First-principles data

* ordered Mg₀.₅Cd₀.₅Te [P3m1]: r2SCAN and r2SCAN+rVV10 largest electro-optic tensor element r_ij 3.20 pm/V, maximum electro-optic figure of merit n³r 47.2 pm/V, largest electro-optic n³r normalised to the permittivity along the field 5.53 pm/V
* CuZn₂AlS₄ [I4̄2m]: r2SCAN largest electro-optic tensor element r_ij 1.11 pm/V, maximum electro-optic figure of merit n³r 15.2 pm/V, largest electro-optic n³r normalised to the permittivity along the field 1.83 pm/V
* CaAgInF₆ [P4₂nm]: r2SCAN largest electro-optic tensor element r_ij 0.53 pm/V, maximum electro-optic figure of merit n³r 1.81 pm/V, largest electro-optic n³r normalised to the permittivity along the field 0.31 pm/V
* TiRhAs [F-43m]: r2SCAN largest electro-optic tensor element r_ij 0.62 pm/V, maximum electro-optic figure of merit n³r 43.6 pm/V, largest electro-optic n³r normalised to the permittivity along the field 1.76 pm/V, n 4.119
* Y₃GaS₆ [Cmc2₁]: r2SCAN largest electro-optic tensor element r_ij 2.46 pm/V, maximum electro-optic figure of merit n³r 36.8 pm/V, largest electro-optic n³r normalised to the permittivity along the field 2.91 pm/V
* Ge2SeS [R3m]: r2SCAN and r2SCAN+rVV10 largest electro-optic tensor element r_ij 8.77 pm/V, maximum electro-optic figure of merit n³r 161 pm/V, largest electro-optic n³r normalised to the permittivity along the field 21.9 pm/V
* K₂Zn₂Si₈O₁₉ [C2]: r2SCAN largest electro-optic tensor element r_ij 0.91 pm/V, maximum electro-optic figure of merit n³r 3.54 pm/V, largest electro-optic n³r normalised to the permittivity along the field 0.59 pm/V
* ferrielectric CuInP₂S₆: r2SCAN and r2SCAN+rVV10 largest electro-optic tensor element r_ij 7.23 pm/V, maximum electro-optic figure of merit n³r 73.8 pm/V, largest electro-optic n³r normalised to the permittivity along the field 12.0 pm/V
* ZnBeS2 [P-4m2]: r2SCAN largest electro-optic tensor element r_ij 0.83 pm/V, maximum electro-optic figure of merit n³r 9.95 pm/V, largest electro-optic n³r normalised to the permittivity along the field 1.23 pm/V
* IrSi₃P₂ [P1]: r2SCAN largest electro-optic tensor element r_ij 2.01 pm/V, maximum electro-optic figure of merit n³r 132 pm/V, largest electro-optic n³r normalised to the permittivity along the field 6.75 pm/V
* Cd4BeSe5 [I-4]: r2SCAN and r2SCAN+rVV10 largest electro-optic tensor element r_ij 3.49 pm/V, maximum electro-optic figure of merit n³r 56.1 pm/V, largest electro-optic n³r normalised to the permittivity along the field 5.75 pm/V
* Ca2ThSi8O20 [I422]: r2SCAN largest electro-optic tensor element r_ij 0.25 pm/V, maximum electro-optic figure of merit n³r 1.06 pm/V, largest electro-optic n³r normalised to the permittivity along the field 0.15 pm/V
* LaSeF [P6̄m2]: r2SCAN largest electro-optic tensor element r_ij 6.81 pm/V, maximum electro-optic figure of merit n³r 91.4 pm/V, largest electro-optic n³r normalised to the permittivity along the field 5.99 pm/V
* SnO [Pmn21]: r2SCAN and r2SCAN+rVV10 largest electro-optic tensor element r_ij 2.53 pm/V, maximum electro-optic figure of merit n³r 36.0 pm/V, largest electro-optic n³r normalised to the permittivity along the field 3.36 pm/V
* BaSe₃ [P4̄2₁m]: r2SCAN and r2SCAN+rVV10 largest electro-optic tensor element r_ij 1.06 pm/V, maximum electro-optic figure of merit n³r 21.0 pm/V, largest electro-optic n³r normalised to the permittivity along the field 1.70 pm/V
* CsZn₂(BO₃)Cl₂ [R32]: r2SCAN largest electro-optic tensor element r_ij 0.52 pm/V, maximum electro-optic figure of merit n³r 1.95 pm/V, largest electro-optic n³r normalised to the permittivity along the field 0.43 pm/V
* BaGeSe₂ [Pmc2₁]: r2SCAN and r2SCAN+rVV10 largest electro-optic tensor element r_ij 5.61 pm/V, maximum electro-optic figure of merit n³r 150 pm/V, largest electro-optic n³r normalised to the permittivity along the field 7.63 pm/V
* ZrIrSb [F-43m]: r2SCAN largest electro-optic tensor element r_ij 0.22 pm/V, maximum electro-optic figure of merit n³r 12.2 pm/V, largest electro-optic n³r normalised to the permittivity along the field 0.58 pm/V, n 3.832
* cinnabar-type HgSe: r2SCAN and r2SCAN+rVV10 largest electro-optic tensor element r_ij 4.39 pm/V, maximum electro-optic figure of merit n³r 127 pm/V, largest electro-optic n³r normalised to the permittivity along the field 6.28 pm/V
* Pb₅Zr₄TiO₁₅ [Cm]: r2SCAN largest electro-optic tensor element r_ij 11.8 pm/V, maximum electro-optic figure of merit n³r 148 pm/V, largest electro-optic n³r normalised to the permittivity along the field 5.78 pm/V
* ordered Ga₀.₇₅Al₀.₂₅P [P4̄3m]: r2SCAN largest electro-optic tensor element r_ij 1.47 pm/V, maximum electro-optic figure of merit n³r 38.6 pm/V, largest electro-optic n³r normalised to the permittivity along the field 3.53 pm/V, n 2.973
* Sm3TaO7 [C2221]: r2SCAN largest electro-optic tensor element r_ij 0.62 pm/V, maximum electro-optic figure of merit n³r 5.50 pm/V, largest electro-optic n³r normalised to the permittivity along the field 0.24 pm/V
* CaMgTi₂O₆ [R3]: r2SCAN largest electro-optic tensor element r_ij 1.31 pm/V, maximum electro-optic figure of merit n³r 12.5 pm/V, largest electro-optic n³r normalised to the permittivity along the field 0.76 pm/V
* Cu₂MoSe₄ [I4̄2m]: r2SCAN and r2SCAN+rVV10 largest electro-optic tensor element r_ij 4.66 pm/V, maximum electro-optic figure of merit n³r 106 pm/V, largest electro-optic n³r normalised to the permittivity along the field 12.6 pm/V
* ordered ZnSe₀.₈S₀.₂ [P3m1]: r2SCAN largest electro-optic tensor element r_ij 2.46 pm/V, maximum electro-optic figure of merit n³r 37.8 pm/V, largest electro-optic n³r normalised to the permittivity along the field 3.99 pm/V
* ZnGa2SiAs4 [I-42m]: r2SCAN largest electro-optic tensor element r_ij 2.83 pm/V, maximum electro-optic figure of merit n³r 108 pm/V, largest electro-optic n³r normalised to the permittivity along the field 8.17 pm/V
* Cu4TiSe4 [I-42m]: r2SCAN largest electro-optic tensor element r_ij 4.47 pm/V, maximum electro-optic figure of merit n³r 137 pm/V, largest electro-optic n³r normalised to the permittivity along the field 12.7 pm/V
* SrCa₃Hf₄O₁₂ [Pm]: r2SCAN largest electro-optic tensor element r_ij 0.81 pm/V, maximum electro-optic figure of merit n³r 6.73 pm/V, largest electro-optic n³r normalised to the permittivity along the field 0.26 pm/V
* LaSiO3F [P-62c]: r2SCAN largest electro-optic tensor element r_ij 1.89 pm/V, maximum electro-optic figure of merit n³r 10.4 pm/V, largest electro-optic n³r normalised to the permittivity along the field 0.86 pm/V
* Ag₂InBS₄ [I4̄]: r2SCAN largest electro-optic tensor element r_ij 4.81 pm/V, maximum electro-optic figure of merit n³r 85.6 pm/V, largest electro-optic n³r normalised to the permittivity along the field 8.60 pm/V
* PtSiS [Pca2₁]: r2SCAN largest electro-optic tensor element r_ij 0.45 pm/V, maximum electro-optic figure of merit n³r 22.7 pm/V, largest electro-optic n³r normalised to the permittivity along the field 1.21 pm/V
* AlPS4 [P-42c]: r2SCAN and r2SCAN+rVV10 largest electro-optic tensor element r_ij 2.18 pm/V, maximum electro-optic figure of merit n³r 18.3 pm/V, largest electro-optic n³r normalised to the permittivity along the field 3.31 pm/V